First-principles data

* Al6Ga3Hf2Zr (Fmmm): LDA density of states within about 0.4 eV of the Fermi level 0.321 states/eV per atom
* AlFe2GaGe2 (P4mm): PBEsol density of states within about 0.4 eV of the Fermi level 0.629 states/eV per atom, highest zone-centre vibration of the computed cell 358.6 cm⁻¹, energy of mixing from FeAlGe and FeGaGe in the P4/nmm structure -0.432 meV/atom
* Ni2Pt (P-3m1): HSE06 density of states within about 0.4 eV of the Fermi level 0.476 states/eV per atom, spin polarisation near the Fermi level -44.45 %, largest spin moment on one atom 1.202 μB
* SnV (Cmmm): PBEsol density of states within about 0.4 eV of the Fermi level 0.771 states/eV per atom
* Ca4GaInIr2N2 (I4/mmm): HISS density of states within about 0.4 eV of the Fermi level 0.371 states/eV per atom, highest zone-centre vibration of the computed cell 810.4 cm⁻¹
* AgAlSc (Amm2): PBEsol (remark: doubtful: it relaxed to a cell whose proportions differ from the given one's by over 8%) density of states within about 0.4 eV of the Fermi level 0.687 states/eV per atom, highest zone-centre vibration of the computed cell 306.1 cm⁻¹
* Fe2Ni4MgHgN2 (I4/mmm): PBEsol density of states within about 0.4 eV of the Fermi level 0.885 states/eV per atom, spin polarisation near the Fermi level -21.75 %, shear modulus (Hill average) 81.46 GPa, Young's modulus (Hill average) 214.0 GPa, highest zone-centre vibration of the computed cell 694.0 cm⁻¹, largest spin moment on one atom 1.848 μB
* Au4HfZn (P-1): optB88-vdW density of states within about 0.4 eV of the Fermi level 0.314 states/eV per atom
* AlPt (Pmma), cell parameters taken from CoPt: PBEsol+SOC density of states within about 0.4 eV of the Fermi level 0.276 states/eV per atom
* As3Fe8Sb (I4mm): r2SCAN+rVV10 density of states within about 0.4 eV of the Fermi level 0.518 states/eV per atom, spin polarisation near the Fermi level -30.67 %, largest spin moment on one atom 3.026 μB
* Cd3HgO4 (P2/m): rVV10 density of states within about 0.4 eV of the Fermi level 0.211 states/eV per atom, highest zone-centre vibration of the computed cell 369.9 cm⁻¹, energy of mixing from HgO and CdO in the Pnma structure 34.84 meV/atom
* cubic MgO4Ti2, uniaxial strain ∥ [001]: +1%: r2SCAN-L density of states within about 0.4 eV of the Fermi level 0.625 states/eV per atom, energy relative to the unstrained cell 0.418 meV/atom, uniaxial stress, positive in tension 1.473 GPa
* Na2AgAuF4 (Pm): WC density of states within about 0.4 eV of the Fermi level 0.248 states/eV per atom
* InPd (R-3m): AM05 density of states within about 0.4 eV of the Fermi level 0.345 states/eV per atom
* HfTi3N2 (Imma): r2SCAN+SOC density of states within about 0.4 eV of the Fermi level 0.456 states/eV per atom
* Ga2Se3 (Pbcn): mBEEF density of states within about 0.4 eV of the Fermi level 0.306 states/eV per atom